Relaxed structures from a DFT study of these cases:
- MoCl5 adsorbed on a full inhibitor layer of pentanenitrile (bound by BuCN → C5H8N* + ½ H2; 2.8 per nm²) on bare TiN(100)
- MoCl5 adsorbed on a full inhibitor layer of pentanenitrile (bound by BuCN → C5H8N* + ½ H2; 2.8 per nm²), less one molecule per cell, on bare TiN(100)
- the reaction MoCl5 → MoCl4* + Cl* at a full inhibitor layer of pentanenitrile (bound by BuCN → C5H8N* + ½ H2; 2.8 per nm²), less one molecule per cell, on bare TiN(100)

They can include metastable forms and reference structures, such as a clean host or a free molecule. Learned potentials proposed many of the starting structures, and made any amorphous part.

A slab (C20Cl5H32MoN84Ti80, net moment 1 μB), relaxed in r2SCAN+rVV10 with the first 80 atoms held:
222
Lattice="13.3585 0 0 0 13.3585 0 0 0 25" pbc="T T F"
N 0 0 6
N 6.679 0 6
Ti 4.676 0.668 6
Ti 11.355 0.668 6
N 2.672 1.336 6
N 9.351 1.336 6
Ti 0.668 2.004 6
Ti 7.347 2.004 6
N 5.343 2.672 6
N 12.023 2.672 6
Ti 3.34 3.34 6
Ti 10.019 3.34 6
N 1.336 4.008 6
N 8.015 4.008 6
Ti 6.011 4.676 6
Ti 12.691 4.676 6
N 4.008 5.343 6
N 10.687 5.343 6
Ti 2.004 6.011 6
Ti 8.683 6.011 6
N 0 6.679 6
N 6.679 6.679 6
Ti 4.676 7.347 6
Ti 11.355 7.347 6
N 2.672 8.015 6
N 9.351 8.015 6
Ti 0.668 8.683 6
Ti 7.347 8.683 6
N 5.343 9.351 6
N 12.023 9.351 6
Ti 3.34 10.019 6
Ti 10.019 10.019 6
N 1.336 10.687 6
N 8.015 10.687 6
Ti 6.011 11.355 6
Ti 12.691 11.355 6
N 4.008 12.023 6
N 10.687 12.023 6
Ti 2.004 12.691 6
Ti 8.683 12.691 6
Ti 0 0 8.112
Ti 6.679 0 8.112
N 4.676 0.668 8.112
N 11.355 0.668 8.112
Ti 2.672 1.336 8.112
Ti 9.351 1.336 8.112
N 0.668 2.004 8.112
N 7.347 2.004 8.112
Ti 5.343 2.672 8.112
Ti 12.023 2.672 8.112
N 3.34 3.34 8.112
N 10.019 3.34 8.112
Ti 1.336 4.008 8.112
Ti 8.015 4.008 8.112
N 6.011 4.676 8.112
N 12.691 4.676 8.112
Ti 4.008 5.343 8.112
Ti 10.687 5.343 8.112
N 2.004 6.011 8.112
N 8.683 6.011 8.112
Ti 0 6.679 8.112
Ti 6.679 6.679 8.112
N 4.676 7.347 8.112
N 11.355 7.347 8.112
Ti 2.672 8.015 8.112
Ti 9.351 8.015 8.112
N 0.668 8.683 8.112
N 7.347 8.683 8.112
Ti 5.343 9.351 8.112
Ti 12.023 9.351 8.112
N 3.34 10.019 8.112
N 10.019 10.019 8.112
Ti 1.336 10.687 8.112
Ti 8.015 10.687 8.112
N 6.011 11.355 8.112
N 12.691 11.355 8.112
Ti 4.008 12.023 8.112
Ti 10.687 12.023 8.112
N 2.004 12.691 8.112
N 8.683 12.691 8.112
Ti 4.68 0.691 10.221
Ti 0.662 2.013 10.247
Ti 7.345 1.988 10.224
N 5.343 2.672 10.238
Ti 3.328 3.323 10.218
Ti 10.024 3.311 10.217
N 1.342 4.007 10.249
N 8.017 4.004 10.235
Ti 12.702 4.649 10.215
Ti 5.996 4.65 10.217
N 4.009 5.345 10.235
N 10.69 5.342 10.238
Ti 2.005 5.999 10.222
Ti 8.683 6.013 10.226
N 0.002 6.679 10.236
N 6.68 6.678 10.231
Ti 4.687 7.371 10.214
Ti 11.361 7.367 10.219
N 2.669 8.012 10.232
N 9.35 8.02 10.239
Ti 0.666 8.717 10.209
Ti 7.342 8.707 10.212
N 5.34 9.358 10.243
Ti 3.338 10.016 10.222
Ti 10.02 10.032 10.236
N 1.336 10.693 10.25
Ti 6.031 11.346 10.229
N 4.006 12.027 10.246
Ti 1.98 12.695 10.231
Ti 8.681 12.691 10.245
N 13.352 0.003 10.282
N 2.666 1.331 10.256
N 9.354 1.326 10.271
N 12.021 2.664 10.273
N 12.02 9.357 10.252
N 8.021 10.69 10.253
Ti 12.688 11.354 10.251
N 10.687 12.029 10.283
N 6.677 13.351 10.261
Ti 11.359 0.669 10.375
Ti 8.007 4.037 12.231
Ti 4.017 5.357 12.228
Ti 10.68 5.362 12.225
Ti 0.001 6.68 12.218
Ti 6.679 6.678 12.217
Ti 2.683 8.009 12.232
Ti 9.354 7.997 12.248
Ti 4.005 12.017 12.229
N 4.651 0.664 12.29
N 0.663 2.023 12.307
N 7.333 2.021 12.266
N 3.371 3.363 12.283
N 10.001 3.364 12.301
N 6.011 4.69 12.347
N 12.706 4.715 12.313
N 0.687 8.652 12.27
N 7.349 8.652 12.27
N 3.343 10.016 12.334
N 10.017 9.994 12.322
N 6 11.358 12.319
N 12.698 11.352 12.322
N 2.026 12.678 12.341
N 8.659 12.677 12.346
N 11.35 0.672 12.419
Ti 2.704 1.329 12.368
Ti 9.313 1.355 12.415
Ti 5.353 2.695 12.367
Ti 12.023 2.724 12.423
Ti 1.366 4.049 12.378
N 2.01 6.028 12.356
N 8.678 6.011 12.39
N 4.675 7.335 12.358
N 11.355 7.33 12.358
Ti 5.313 9.334 12.358
Ti 12.013 9.309 12.363
Ti 1.351 10.662 12.382
Ti 7.997 10.662 12.384
Ti 10.668 11.978 12.425
Ti 6.652 13.326 12.383
Ti 0.039 13.357 12.43
N 6.337 0.145 14.525
N 2.659 1.608 14.5
N 12.297 9.234 14.52
N 5.508 9.374 14.513
Mo 11.315 0.792 14.617
H 8.622 8.165 14.588
H 2.45 8.406 14.646
C 6.019 1.268 14.706
C 5.64 2.601 14.708
C 2.192 2.674 14.692
H 7.541 3.649 14.66
C 1.735 3.977 14.727
C 0 9.714 14.706
C 6.594 9.799 14.702
C 1.276 10.242 14.713
C 7.911 10.2 14.71
Cl 0.214 0.019 14.831
Cl 9.053 1.512 14.799
Cl 11.905 3.137 14.808
H 9.897 9.38 14.82
Cl 10.625 11.861 14.832
H 3.724 4.783 15.015
H 2.436 5.988 15.007
H 4.63 2.702 15.1
H 0.722 4.054 15.119
H 6.152 4.635 15.09
C 8.889 9.1 15.123
H 3.338 9.852 15.063
C 6.605 3.65 15.247
C 2.389 9.347 15.233
H 1.304 11.238 15.153
H 8.076 11.173 15.174
C 2.695 4.983 15.359
H 9.798 6.806 16.355
H 8.961 4.384 16.531
H 4.01 7.662 16.621
C 8.907 8.767 16.614
C 6.998 3.499 16.714
H 10.959 8.092 16.686
C 2.276 8.964 16.709
H 1.482 8.22 16.837
H 7.376 2.487 16.885
C 2.658 4.969 16.893
H 7.689 5.543 16.948
C 9.964 7.719 16.934
H 7.912 8.428 16.925
Cl 11.311 0.824 16.999
C 8.048 4.523 17.116
H 3.845 3.168 17.188
H 1.68 5.346 17.213
H 9.111 9.689 17.168
H 2.106 2.897 17.29
H 6.101 3.607 17.333
H 3.397 5.683 17.263
C 3.602 8.452 17.256
H 4.342 9.254 17.275
H 1.96 9.847 17.273
C 2.902 3.605 17.525
H 9.951 7.445 17.99
H 8.316 4.434 18.169
H 3.495 8.059 18.268
H 2.95 3.692 18.612

A slab (C20H32N84Ti80), relaxed in r2SCAN+rVV10 with the first 80 atoms held:
216
Lattice="13.3585 0 0 0 13.3585 0 0 0 25" pbc="T T F"
N 0 0 6
N 6.679 0 6
Ti 4.676 0.668 6
Ti 11.355 0.668 6
N 2.672 1.336 6
N 9.351 1.336 6
Ti 0.668 2.004 6
Ti 7.347 2.004 6
N 5.343 2.672 6
N 12.023 2.672 6
Ti 3.34 3.34 6
Ti 10.019 3.34 6
N 1.336 4.008 6
N 8.015 4.008 6
Ti 6.011 4.676 6
Ti 12.691 4.676 6
N 4.008 5.343 6
N 10.687 5.343 6
Ti 2.004 6.011 6
Ti 8.683 6.011 6
N 0 6.679 6
N 6.679 6.679 6
Ti 4.676 7.347 6
Ti 11.355 7.347 6
N 2.672 8.015 6
N 9.351 8.015 6
Ti 0.668 8.683 6
Ti 7.347 8.683 6
N 5.343 9.351 6
N 12.023 9.351 6
Ti 3.34 10.019 6
Ti 10.019 10.019 6
N 1.336 10.687 6
N 8.015 10.687 6
Ti 6.011 11.355 6
Ti 12.691 11.355 6
N 4.008 12.023 6
N 10.687 12.023 6
Ti 2.004 12.691 6
Ti 8.683 12.691 6
Ti 0 0 8.112
Ti 6.679 0 8.112
N 4.676 0.668 8.112
N 11.355 0.668 8.112
Ti 2.672 1.336 8.112
Ti 9.351 1.336 8.112
N 0.668 2.004 8.112
N 7.347 2.004 8.112
Ti 5.343 2.672 8.112
Ti 12.023 2.672 8.112
N 3.34 3.34 8.112
N 10.019 3.34 8.112
Ti 1.336 4.008 8.112
Ti 8.015 4.008 8.112
N 6.011 4.676 8.112
N 12.691 4.676 8.112
Ti 4.008 5.343 8.112
Ti 10.687 5.343 8.112
N 2.004 6.011 8.112
N 8.683 6.011 8.112
Ti 0 6.679 8.112
Ti 6.679 6.679 8.112
N 4.676 7.347 8.112
N 11.355 7.347 8.112
Ti 2.672 8.015 8.112
Ti 9.351 8.015 8.112
N 0.668 8.683 8.112
N 7.347 8.683 8.112
Ti 5.343 9.351 8.112
Ti 12.023 9.351 8.112
N 3.34 10.019 8.112
N 10.019 10.019 8.112
Ti 1.336 10.687 8.112
Ti 8.015 10.687 8.112
N 6.011 11.355 8.112
N 12.691 11.355 8.112
Ti 4.008 12.023 8.112
Ti 10.687 12.023 8.112
N 2.004 12.691 8.112
N 8.683 12.691 8.112
N 0.001 0 10.238
Ti 4.679 0.686 10.249
Ti 11.355 0.664 10.218
N 9.345 1.329 10.239
Ti 0.693 2.029 10.219
Ti 7.33 1.994 10.222
N 12.022 2.671 10.234
Ti 3.334 3.322 10.239
Ti 10.01 3.343 10.218
N 1.341 4.009 10.245
N 8.012 4.007 10.233
Ti 6.002 4.648 10.222
Ti 12.703 4.67 10.223
N 4.008 5.343 10.243
N 10.691 5.35 10.24
Ti 1.997 5.987 10.227
Ti 8.682 6.021 10.224
N 0.004 6.683 10.241
N 6.681 6.681 10.238
Ti 4.691 7.367 10.221
Ti 11.369 7.365 10.228
N 2.671 8.011 10.243
N 9.351 8.018 10.243
Ti 0.665 8.706 10.229
Ti 7.343 8.714 10.222
Ti 3.337 10.026 10.232
Ti 10.02 10.018 10.239
N 1.344 10.691 10.245
Ti 6.019 11.349 10.246
Ti 12.705 11.32 10.223
N 10.685 12.021 10.245
Ti 2.006 12.691 10.235
Ti 8.651 12.675 10.234
N 2.675 1.331 10.262
N 5.339 2.669 10.251
N 12.021 9.349 10.258
N 5.34 9.358 10.252
N 8.018 10.687 10.251
N 4.011 12.029 10.254
N 6.67 13.355 10.261
Ti 13.352 0.009 12.217
Ti 9.354 1.335 12.227
Ti 12.006 2.673 12.217
Ti 8.022 4.016 12.227
Ti 4.01 5.348 12.23
Ti 10.686 5.347 12.23
Ti 0.003 6.674 12.24
Ti 6.686 6.679 12.227
Ti 2.677 8.014 12.229
Ti 9.363 8.013 12.245
Ti 10.684 12.022 12.232
N 4.656 0.665 12.341
N 0.632 1.999 12.305
N 7.372 2.019 12.303
N 3.351 3.358 12.341
N 6.019 4.683 12.34
N 0.691 8.665 12.322
N 7.362 8.656 12.299
N 6.005 11.367 12.33
N 12.68 11.381 12.314
Ti 4.001 12.023 12.265
N 11.355 0.669 12.384
Ti 2.676 1.329 12.376
Ti 5.345 2.679 12.378
N 10.017 3.339 12.386
Ti 1.316 4.019 12.369
N 12.675 4.676 12.361
N 2.013 6.015 12.359
N 8.684 6.011 12.385
N 4.675 7.332 12.368
N 11.357 7.335 12.376
Ti 5.322 9.331 12.364
Ti 12.023 9.327 12.373
N 3.335 10.013 12.357
N 10.026 10.019 12.359
Ti 1.343 10.702 12.371
Ti 8.017 10.682 12.383
N 1.995 12.698 12.353
N 8.694 12.693 12.377
Ti 6.689 13.343 12.376
H 0.897 6.611 14.513
N 5.534 9.383 14.544
N 6.596 0.208 14.57
N 2.471 1.563 14.576
H 7.387 3.865 14.637
N 12.314 9.41 14.58
H 3.964 11.386 14.588
C 6.144 1.286 14.738
C 1.906 2.585 14.745
H 5.123 5.146 14.708
C 6.591 9.883 14.712
C 13.299 10.041 14.743
C 7.875 10.393 14.733
C 1.078 10.831 14.727
C 5.64 2.573 14.761
C 1.212 3.784 14.751
H 8.874 8.477 14.759
H 0.793 11.882 14.847
H 0.149 3.594 14.92
H 7.357 6.299 14.896
H 4.617 2.603 15.138
H 9.923 9.841 15.094
H 7.916 11.416 15.11
C 6.545 3.666 15.325
H 2.751 5.21 15.263
H 12.249 5.287 15.272
C 8.927 9.444 15.296
H 2.708 9.518 15.331
H 2.917 12.553 15.411
C 0.854 6.192 15.529
C 3.372 11.563 15.503
C 1.739 4.946 15.59
C 5.784 4.963 15.565
C 2.284 10.493 15.599
C 6.693 6.165 15.762
C 12.764 5.98 15.943
H 12.221 6.926 15.916
H 6.125 7.086 15.895
H 1.302 6.963 16.165
H 7.024 3.356 16.262
H 5.127 4.836 16.432
H 5.164 12.217 16.533
H 1.826 4.648 16.645
H 7.345 6.034 16.631
H 9.775 7.222 16.744
H 1.977 10.42 16.651
C 4.324 11.539 16.69
C 8.784 9.148 16.787
H 4.724 10.536 16.847
H 12.698 5.575 16.956
H 7.781 8.752 16.981
H 10.845 8.573 17.105
C 9.844 8.174 17.28
H 8.852 10.093 17.338
H 3.801 11.844 17.6
H 9.74 7.966 18.346

A slab (C20H32N84Ti80), relaxed in r2SCAN+rVV10 with the first 80 atoms held:
216
Lattice="13.3585 0 0 0 13.3585 0 0 0 25" pbc="T T F"
N 0 0 6
N 6.679 0 6
Ti 4.676 0.668 6
Ti 11.355 0.668 6
N 2.672 1.336 6
N 9.351 1.336 6
Ti 0.668 2.004 6
Ti 7.347 2.004 6
N 5.343 2.672 6
N 12.023 2.672 6
Ti 3.34 3.34 6
Ti 10.019 3.34 6
N 1.336 4.008 6
N 8.015 4.008 6
Ti 6.011 4.676 6
Ti 12.691 4.676 6
N 4.008 5.343 6
N 10.687 5.343 6
Ti 2.004 6.011 6
Ti 8.683 6.011 6
N 0 6.679 6
N 6.679 6.679 6
Ti 4.676 7.347 6
Ti 11.355 7.347 6
N 2.672 8.015 6
N 9.351 8.015 6
Ti 0.668 8.683 6
Ti 7.347 8.683 6
N 5.343 9.351 6
N 12.023 9.351 6
Ti 3.34 10.019 6
Ti 10.019 10.019 6
N 1.336 10.687 6
N 8.015 10.687 6
Ti 6.011 11.355 6
Ti 12.691 11.355 6
N 4.008 12.023 6
N 10.687 12.023 6
Ti 2.004 12.691 6
Ti 8.683 12.691 6
Ti 0 0 8.112
Ti 6.679 0 8.112
N 4.676 0.668 8.112
N 11.355 0.668 8.112
Ti 2.672 1.336 8.112
Ti 9.351 1.336 8.112
N 0.668 2.004 8.112
N 7.347 2.004 8.112
Ti 5.343 2.672 8.112
Ti 12.023 2.672 8.112
N 3.34 3.34 8.112
N 10.019 3.34 8.112
Ti 1.336 4.008 8.112
Ti 8.015 4.008 8.112
N 6.011 4.676 8.112
N 12.691 4.676 8.112
Ti 4.008 5.343 8.112
Ti 10.687 5.343 8.112
N 2.004 6.011 8.112
N 8.683 6.011 8.112
Ti 0 6.679 8.112
Ti 6.679 6.679 8.112
N 4.676 7.347 8.112
N 11.355 7.347 8.112
Ti 2.672 8.015 8.112
Ti 9.351 8.015 8.112
N 0.668 8.683 8.112
N 7.347 8.683 8.112
Ti 5.343 9.351 8.112
Ti 12.023 9.351 8.112
N 3.34 10.019 8.112
N 10.019 10.019 8.112
Ti 1.336 10.687 8.112
Ti 8.015 10.687 8.112
N 6.011 11.355 8.112
N 12.691 11.355 8.112
Ti 4.008 12.023 8.112
Ti 10.687 12.023 8.112
N 2.004 12.691 8.112
N 8.683 12.691 8.112
Ti 4.682 0.691 10.241
Ti 11.357 0.663 10.218
N 9.347 1.329 10.239
Ti 0.693 2.026 10.219
Ti 7.331 1.995 10.22
N 5.34 2.671 10.249
N 12.023 2.669 10.234
Ti 3.332 3.322 10.241
Ti 10.011 3.343 10.217
N 1.34 4.008 10.246
N 8.012 4.008 10.234
Ti 6.001 4.649 10.223
Ti 12.703 4.668 10.223
N 4.007 5.343 10.245
N 10.689 5.349 10.239
Ti 1.997 5.99 10.233
Ti 8.679 6.021 10.223
N 0.004 6.681 10.24
N 6.679 6.681 10.239
Ti 4.689 7.368 10.227
Ti 11.369 7.365 10.23
N 2.671 8.009 10.244
N 9.351 8.019 10.243
Ti 0.665 8.704 10.228
Ti 7.341 8.713 10.225
Ti 3.336 10.02 10.231
Ti 10.018 10.021 10.236
N 1.343 10.689 10.246
N 8.019 10.687 10.249
Ti 6.025 11.349 10.238
Ti 12.705 11.32 10.225
N 10.687 12.021 10.244
Ti 2 12.69 10.235
Ti 8.654 12.677 10.233
N 0 13.357 10.241
N 2.674 1.329 10.262
N 12.019 9.349 10.256
N 5.34 9.358 10.254
N 4.011 12.028 10.251
N 6.672 13.356 10.258
Ti 13.356 0.003 12.224
Ti 9.354 1.335 12.226
Ti 12.005 2.671 12.219
Ti 8.024 4.017 12.228
Ti 4.009 5.347 12.234
Ti 10.686 5.348 12.228
Ti 0.002 6.673 12.241
Ti 6.682 6.681 12.233
Ti 2.681 8.014 12.238
Ti 9.359 8.01 12.245
Ti 4.005 12.027 12.241
Ti 10.687 12.026 12.232
N 4.658 0.664 12.336
N 0.634 1.994 12.302
N 7.373 2.02 12.302
N 3.351 3.355 12.344
N 6.019 4.684 12.338
N 0.683 8.659 12.311
N 7.359 8.66 12.305
N 3.34 10.019 12.348
N 6.006 11.373 12.319
N 12.684 11.379 12.326
N 11.355 0.668 12.385
Ti 2.678 1.326 12.375
Ti 5.343 2.678 12.376
N 10.017 3.339 12.386
Ti 1.315 4.012 12.37
N 12.673 4.674 12.358
N 2.009 6.013 12.37
N 8.684 6.012 12.385
N 4.676 7.336 12.378
N 11.353 7.334 12.377
Ti 5.324 9.34 12.368
Ti 12.007 9.333 12.37
N 10.023 10.02 12.352
Ti 1.338 10.69 12.374
Ti 8.023 10.687 12.379
N 1.997 12.687 12.367
N 8.696 12.696 12.375
Ti 6.691 13.345 12.374
H 0.653 6.52 14.526
N 5.528 9.478 14.55
N 6.603 0.215 14.569
N 2.479 1.536 14.583
N 12.238 9.431 14.568
C 6.145 1.29 14.737
C 1.901 2.552 14.746
C 1.178 3.734 14.741
H 7.335 3.903 14.659
H 5 5.095 14.674
C 13.289 9.943 14.739
C 6.595 9.955 14.718
C 7.895 10.42 14.733
C 1.203 10.483 14.745
C 5.619 2.57 14.753
H 7.207 6.328 14.804
H 8.82 8.468 14.751
H 2.272 8.61 14.821
H 0.117 3.51 14.885
H 4.591 2.574 15.118
H 9.92 9.792 15.093
H 3.271 10.019 15.078
H 7.978 11.441 15.106
H 1.233 11.515 15.103
C 6.481 3.691 15.327
H 12.113 5.053 15.308
H 2.616 5.263 15.255
C 8.911 9.429 15.292
C 2.298 9.594 15.322
C 5.678 4.97 15.529
C 0.655 6.095 15.543
C 1.631 4.92 15.589
C 6.539 6.213 15.672
H 5.94 7.12 15.759
C 12.588 5.782 15.971
H 11.981 6.688 15.954
H 1.049 6.896 16.174
H 6.941 3.405 16.282
H 5.031 4.853 16.406
H 7.195 6.148 16.545
H 1.746 4.624 16.641
H 9.7 7.186 16.733
H 3.293 7.478 16.827
C 8.753 9.134 16.782
C 2.212 9.361 16.828
H 12.564 5.374 16.986
H 7.74 8.761 16.971
H 10.798 8.511 17.109
H 1.231 8.938 17.078
H 4.306 8.889 17.103
C 9.787 8.132 17.275
C 3.33 8.453 17.325
H 8.844 10.073 17.337
H 2.263 10.329 17.337
H 9.672 7.919 18.339
H 3.263 8.281 18.4

A slab (C20Cl5H32MoN84Ti80, net moment 0.9 μB), relaxed in r2SCAN+rVV10 with the first 80 atoms held:
222
Lattice="13.3585 0 0 0 13.3585 0 0 0 25" pbc="T T F"
N 0 0 6
N 6.679 0 6
Ti 4.676 0.668 6
Ti 11.355 0.668 6
N 2.672 1.336 6
N 9.351 1.336 6
Ti 0.668 2.004 6
Ti 7.347 2.004 6
N 5.343 2.672 6
N 12.023 2.672 6
Ti 3.34 3.34 6
Ti 10.019 3.34 6
N 1.336 4.008 6
N 8.015 4.008 6
Ti 6.011 4.676 6
Ti 12.691 4.676 6
N 4.008 5.343 6
N 10.687 5.343 6
Ti 2.004 6.011 6
Ti 8.683 6.011 6
N 0 6.679 6
N 6.679 6.679 6
Ti 4.676 7.347 6
Ti 11.355 7.347 6
N 2.672 8.015 6
N 9.351 8.015 6
Ti 0.668 8.683 6
Ti 7.347 8.683 6
N 5.343 9.351 6
N 12.023 9.351 6
Ti 3.34 10.019 6
Ti 10.019 10.019 6
N 1.336 10.687 6
N 8.015 10.687 6
Ti 6.011 11.355 6
Ti 12.691 11.355 6
N 4.008 12.023 6
N 10.687 12.023 6
Ti 2.004 12.691 6
Ti 8.683 12.691 6
Ti 0 0 8.112
Ti 6.679 0 8.112
N 4.676 0.668 8.112
N 11.355 0.668 8.112
Ti 2.672 1.336 8.112
Ti 9.351 1.336 8.112
N 0.668 2.004 8.112
N 7.347 2.004 8.112
Ti 5.343 2.672 8.112
Ti 12.023 2.672 8.112
N 3.34 3.34 8.112
N 10.019 3.34 8.112
Ti 1.336 4.008 8.112
Ti 8.015 4.008 8.112
N 6.011 4.676 8.112
N 12.691 4.676 8.112
Ti 4.008 5.343 8.112
Ti 10.687 5.343 8.112
N 2.004 6.011 8.112
N 8.683 6.011 8.112
Ti 0 6.679 8.112
Ti 6.679 6.679 8.112
N 4.676 7.347 8.112
N 11.355 7.347 8.112
Ti 2.672 8.015 8.112
Ti 9.351 8.015 8.112
N 0.668 8.683 8.112
N 7.347 8.683 8.112
Ti 5.343 9.351 8.112
Ti 12.023 9.351 8.112
N 3.34 10.019 8.112
N 10.019 10.019 8.112
Ti 1.336 10.687 8.112
Ti 8.015 10.687 8.112
N 6.011 11.355 8.112
N 12.691 11.355 8.112
Ti 4.008 12.023 8.112
Ti 10.687 12.023 8.112
N 2.004 12.691 8.112
N 8.683 12.691 8.112
Ti 4.678 0.687 10.229
Ti 7.348 1.985 10.226
N 5.346 2.669 10.241
Ti 3.334 3.321 10.217
Ti 10.033 3.338 10.23
N 1.334 4.007 10.245
N 8.017 4.004 10.234
Ti 5.997 4.652 10.215
Ti 12.672 4.662 10.226
N 4.008 5.344 10.228
Ti 2.001 5.988 10.214
Ti 8.704 6.004 10.209
N 0.003 6.678 10.233
N 6.686 6.678 10.229
Ti 11.359 7.342 10.203
Ti 4.687 7.368 10.209
N 2.668 8.011 10.229
N 9.35 8.021 10.239
Ti 0.662 8.718 10.207
Ti 7.338 8.709 10.213
N 5.339 9.357 10.243
Ti 3.341 10.022 10.221
Ti 10.026 10.034 10.238
N 1.339 10.693 10.246
Ti 6.027 11.346 10.236
Ti 12.694 11.36 10.249
N 4.008 12.028 10.248
Ti 1.989 12.694 10.237
Ti 8.677 12.683 10.247
N 13.355 0.006 10.278
N 2.668 1.333 10.26
N 9.351 1.331 10.276
Ti 0.663 2.018 10.25
N 12.02 2.668 10.275
N 10.688 5.345 10.264
N 12.02 9.352 10.257
N 8.02 10.687 10.254
N 10.686 12.025 10.281
N 6.674 13.35 10.263
Ti 11.347 0.668 10.367
Ti 8.012 4.035 12.228
Ti 4.016 5.354 12.217
Ti 0.005 6.672 12.222
Ti 6.677 6.68 12.215
Ti 2.68 8.004 12.213
Ti 9.358 8.007 12.236
N 4.652 0.667 12.3
N 0.666 2.027 12.31
N 7.332 2.021 12.276
N 3.368 3.371 12.29
N 9.996 3.369 12.316
N 6.015 4.69 12.336
N 12.701 4.713 12.332
N 2.014 6.024 12.33
N 8.655 6.02 12.31
N 11.365 7.358 12.272
N 7.353 8.647 12.285
N 0.699 8.651 12.271
N 3.339 10.004 12.339
N 10.017 9.984 12.338
N 12.698 11.348 12.325
N 5.998 11.353 12.322
Ti 3.993 12.014 12.252
Ti 0.08 -0.001 12.388
N 11.359 0.666 12.356
Ti 2.715 1.348 12.381
Ti 9.293 1.339 12.427
Ti 5.357 2.698 12.37
Ti 12.01 2.756 12.413
Ti 1.357 4.04 12.366
N 4.672 7.331 12.352
Ti 5.312 9.327 12.358
Ti 12.037 9.305 12.371
Ti 1.357 10.656 12.385
Ti 7.99 10.656 12.394
Ti 10.665 11.952 12.411
N 2.025 12.682 12.357
N 8.658 12.673 12.35
Ti 6.641 13.325 12.384
Ti 10.662 5.398 12.46
Mo 11.269 0.742 14.368
N 6.326 0.147 14.536
N 2.686 1.681 14.531
N 12.364 9.13 14.525
N 5.491 9.339 14.51
H 7.496 3.817 14.563
C 6.017 1.272 14.717
C 5.674 2.612 14.733
C 2.208 2.746 14.709
C 1.631 3.999 14.724
H 3.179 5.53 14.703
H 0.855 6.582 14.68
C 0.036 9.678 14.708
C 6.55 9.829 14.694
C 7.847 10.294 14.724
C 1.184 10.447 14.704
H 3.949 11.38 14.659
H 5.274 5.179 14.759
Cl 10.526 5.79 14.758
H 7.549 6.245 14.822
Cl 0.164 0.162 14.878
Cl 9.069 1.434 14.871
Cl 11.902 2.955 14.874
H 8.567 8.267 14.946
H 9.842 9.477 14.912
H 0.849 11.47 14.889
Cl 10.669 11.856 14.885
H 0.595 3.933 15.048
H 4.667 2.751 15.122
H 7.94 11.309 15.116
H 2.974 9.282 15.199
C 6.667 3.641 15.273
C 2.357 5.185 15.348
C 8.839 9.275 15.291
C 5.974 4.962 15.573
C 1.408 6.354 15.605
C 2.414 10.154 15.555
C 3.349 11.365 15.586
H 2.765 12.29 15.595
C 6.935 6.127 15.726
H 2 7.247 15.828
H 6.405 7.063 15.912
H 7.179 3.283 16.173
H 2.829 4.907 16.298
H 5.362 4.847 16.473
H 13.115 5.263 16.517
H 7.647 5.963 16.538
H 2.11 9.932 16.586
C 0.408 6.113 16.727
H 5.051 12.136 16.686
C 8.882 9.277 16.819
H 4.818 10.392 16.847
C 4.3 11.349 16.774
H 13.12 6.981 16.856
H 10.928 8.602 16.98
H 9.75 7.305 17.09
H 7.891 9.013 17.207
H 9.077 10.303 17.15
C 9.944 8.34 17.376
H 0.926 5.923 17.67
H 3.746 11.506 17.702
H 9.986 8.393 18.465
